Simulation summary

Calculations on LiCa₇Y₂BiS₄F₁₆ in No. 65 with r2SCAN+rVV10 yield a calculated band gap of 1.28 eV.
Calculations on a GdMnNi₂Cu₂(110) slab in No. 44 with r2SCAN meta-GGA yield a surface energy of 1.63 J/m².